First-principles data

μ-Co7Nb6 by r2SCAN (remark: without LO-TO splitting) → highest Γ-point phonon frequency 321 cm^-1
brannerite-type MnO6V2 in C2/m, for T = 600 K by r²SCAN+U → κph ∥ a 2.1 W/(m K), κL along b 3.8 W/(m K), lattice part of the thermal conductivity along c 2.0 W/(m K)
K2S3Te in P2_1/c, mobile holes (h⁺) by r²SCAN with spin–orbit coupling (remark: The holes are so heavy that they may hop rather than move in bands, which the calculation assumes) → S at carrier concentration 1e+18 cm⁻³ and T = 600 K 790 μV/K, S at carrier concentration 1e+19 cm⁻³ and T = 600 K 592 μV/K, S at carrier concentration 1e+20 cm⁻³ and T = 600 K 393 μV/K, S at carrier concentration 1e+21 cm⁻³ and T = 600 K 194 μV/K
Ag2O12SrV4 in P4/nbm by r2SCAN → square root of the per-axis mean-square displacement (MSD) of Ag at 298 K 0.127 Å, square root of the per-axis mean-square displacement (MSD) of Sr at 298 K 0.094 Å, square root of the per-axis mean-square displacement (MSD) of V at 298 K 0.092 Å, square root of the per-axis mean-square displacement (MSD) of O at 298 K 0.118 Å